Compound, Symmetry, Functional, Nearest neighbours (P–S) [Å], Nearest neighbours (V–S) [Å], Nearest neighbours (Cs–S) [Å]
VCsPS5, "P-1, triclinic", r²SCAN+rVV10, 1.98, 2.24, 3.46